Simulation summary

When BaSrSn in F4̄3m, no. 216 is calculated with DFT (LDA), the shear modulus (Hill average) is 11.86 GPa, the Young's modulus (Hill average) is 30.96 GPa, the elastic constant C11 is 48.02 GPa, the elastic constant C12 is 15.64 GPa and the elastic constant C44 is 9.61 GPa.

We ran AM05 on Ni₂CuIn₄ in I4/mmm, no. 139 and found that its volume is 17.3 Å³ per atom.

We ran PET-OMAD-S (machine-learned potential) on HfSeH₂ in Pmn2₁, no. 31 (+2% [100] uniaxial strain) and found that its energy relative to the unstrained cell is 1.856 meV/atom and its uniaxial stress, positive in tension is 3.052 GPa.

When HfSn2S4Se2 in P-3m1 is calculated with DFT (r2SCAN) (remark: doubtful: it includes the strain energy of another functional's geometry), the formation energy is -0.90 eV per atom.

When LiSrAs in P4/nmm, no. 129 is calculated with GAM, the formation energy is -0.60 eV per atom.

We ran vdW-DF2 on TiNbRu₃Ga in Amm2, no. 38 (+3% [001] uniaxial strain) and found that its density of states within about 0.2 eV of the Fermi level is 0.247 states/eV per atom, its energy relative to the unstrained cell is 8.020 meV/atom and its uniaxial stress, positive in tension is 5.654 GPa.

When Ga₂AlNP₂ in Imm2, no. 44 is calculated with AM05, the hole mass (harmonic mean over directions) is 0.205 m_e.

We ran DFT (PBEsol) on Mg₃ZnS₄ in I4̄2m, no. 121 and found that its static dielectric constant is 7.2.

When Al₄CO₄ in Cmc2₁, no. 36 is calculated with optB88-vdW, the calculated band gap is 3.92 eV.

When MgScHf in P4/nmm, no. 129 is calculated with r2SCAN+rVV10, the density of states within about 0.2 eV of the Fermi level is 0.865 states/eV per atom.

We ran MACE-MPA-0+D3(BJ) (machine-learned potential) on Ba₃Mg₂CdO₆ in C2, no. 5 and found that its shear modulus (Hill average) is 30.75 GPa, its Young's modulus (Hill average) is 81.33 GPa, its highest zone-centre vibration of the computed cell is 590.4 cm⁻¹, its energy of mixing from BaMgO2 and BaCdO2 in the P3121 structure is -1.412 meV/atom, its Poisson's ratio (Hill average) is 0.322 and its longitudinal speed of sound in a polycrystal is 4.776 km/s.

We ran r2SCAN+SOC on Cs2SnP2 in Ibam and found that its volume is 37.7 Å³ per atom.

When In2Te in R-3m (at 2 GPa) is calculated with HISS+SOC, the volume is 28.9 Å³ per atom.

We ran DFT (PBEsol) on Ba₃La₄O₉ in R3, no. 146 and found that its mean electron effective mass is 0.57 electron masses.

When B2 IrAl in Pm-3m (+1.5% biaxial strain in the (110) plane) is calculated with hybrid DFT (HSE06), the density of states within about 0.2 eV of the Fermi level is 0.156 states/eV per atom, the energy relative to the unstrained cell is 8.845 meV/atom and the mean in-plane stress, positive in tension is 6.813 GPa.

When KAg₂ in Imma, no. 74 (cell parameters taken from KIn₂) is calculated with DFT (PBEsol), the lowest optical phonon at the zone centre (negative if imaginary) is -38.60 cm⁻¹.

We ran DD-r2SCANH+SOC on CaLaLiS₃ in C2/m, no. 12 and found that its calculated band gap is 3.04 eV.

When Cd2Sn3O8 in C2/m (at 1.5 GPa) is calculated with DFT (r2SCAN), the static dielectric constant is 9.9.

We ran DFT (PBEsol) on CaHfF₆ in C2/m, no. 12 and found that its volume is 19.1 Å³ per atom.

When CuNbF₆ in Fm3̄m, no. 225 is calculated with LAK, the formation energy is -2.94 eV per atom.

We ran DFT (r2SCAN) on Cd₂Sn₂AsBiSb₂ in C2, no. 5 (cell parameters taken from Zn₂Sn₂AsBiSb₂) (remark: without LO-TO splitting) and found that its highest zone-center phonon frequency is 234 cm⁻¹.

We ran DFT (r2SCAN) on PdV₂O₆ in P1̄, no. 2 (cell parameters taken from CuV₂O₆) and found that its lowest optical phonon at the zone centre (negative if imaginary) is 99.07 cm⁻¹.

We ran HISS on Sc3Ir2In3 in P-62m and found that its density of states within about 0.2 eV of the Fermi level is 0.621 states/eV per atom.

When NaGaS2 in P-3m1 is calculated with TASK, the mean electron effective mass is 0.49 electron masses.

In the lab, unstrained Au (Fm-3m) shows a plasma energy of 9 eV (Drude, interband term separate). We ran WC on Au (+1% [110] uniaxial strain) and found that its density of states within about 0.2 eV of the Fermi level is 0.277 states/eV per atom, its mean Fermi velocity is 13.74 10⁵ m/s, its Drude plasma energy (mean over directions) is 9.029 eV, its resistivity times mean free path, ρλ (mean over directions) is 8.415 10⁻¹⁶ Ω m², its energy relative to the unstrained cell is 0.461 meV/atom and its uniaxial stress, positive in tension is 0.918 GPa.

When Co₂Si in Fm3̄m, no. 225 is calculated with OFR2, the net magnetic moment is 0.12 μB per atom.

We ran optB88-vdW on Lu₂N in P3̄m1, no. 164 (remark: doubtful: the cell isn't fully relaxed) and found that its density of states within about 0.2 eV of the Fermi level is 0.960 states/eV per atom and its mean Fermi velocity is 2.689 10⁵ m/s.

We ran vdW-DF3-opt2 on SnGeSi in P3m1, no. 156 and found that its formation energy is 0.13 eV per atom.

When Ru2CuAl in P4mm is calculated with DFT (PBEsol), the lowest optical phonon at the zone centre (negative if imaginary) is 158.7 cm⁻¹, the resistivity from phonons at 300 K (in the basal plane) is 34.90 μΩ cm, the resistivity from phonons at 300 K (along c) is 61.90 μΩ cm, the electron-phonon coupling constant λ is 0.337 and the electrons' mean free path at 300 K is 7.119 nm.

When Mn5Fe3 in R32 is calculated with DFT (PBEsol), the net magnetic moment is 0.93 μB per atom.

We ran SCAN on In₃AlN₃Sb in Cm, no. 8 and found that its calculated band gap is 0.00 eV.

We ran DFT (PBEsol) on rhombohedral perovskite KNbO₃ (-1.5% [11̄00] uniaxial strain) and found that its energy relative to the unstrained cell is 1.442 meV/atom and its uniaxial stress, positive in tension is -2.827 GPa.